formula  space group  theory  remark  highest zone-center phonon [cm⁻¹]
BaF$_{3}$Li  Pm$\bar{3}$m, no. 221  GGA-PBEsol  without LO-TO splitting  397
Sr2Si  Pnma  PET-OMAD-S (machine-learned potential)  without LO-TO splitting  248